Computed values

- Zn$_{16}$Si$_7$CO$_{32}$ (space group Cm): r²SCANh calculated band gap 4.33 eV
- (30$\bar{3}$1) CaPt$_5$ surface (space group P6/mmm): r²SCAN surface energy 1.61 J/m2